Calculated properties

orthorhombic BiK2PbSb (Ima2) / optB86b-vdW (remark: doubtful: it includes the strain energy of another functional's geometry) / mixing energy relative to K2PbSb2 and K2PbBi2 in the Ibam structure: 0.843 meV per atom
rhombohedral Se2Te (R-3m) / CHGNet 0.3.0+D3(BJ) (machine-learned potential) (remark: doubtful: it relaxed to a cell whose proportions differ from the given one's by over 8%) / cell volume per atom: 26 Å3/atom
monoclinic C3Si6Sn (Cm) / DFT (PBEsol) / bulk modulus B_0: 129 GPa
tetragonal AgBaMg (I4/mmm) / DFT (PBEsol) / c33: 28.32 GPa / c44: 14.27 GPa / direction-averaged ω_p: 3.780 eV / ω_p (basal plane): 4.297 eV / intraband plasma frequency ω_p (E ∥ c): 2.437 eV / bulk resistivity × MFP, directional mean: 19.95 10⁻¹⁶ Ω m²
tetragonal PtTiZn (P4/nmm) / HISS / DOS near E_F (about ±0.2 eV): 0.292 states/eV per atom
tetragonal CuFeSb (P4/nmm) / DFT (PBEsol) (remark: doubtful: two programs disagree under PBEsol) / DOS near E_F (about ±0.2 eV): 0.525 states/eV per atom
arsenopyrite-type AsFeTe / r2SCAN+rVV10 / heat of formation: -0.2 eV per atom
rhombohedral N2TiY (R-3m) / HSE06 hybrid DFT / bulk modulus B_0: 231 GPa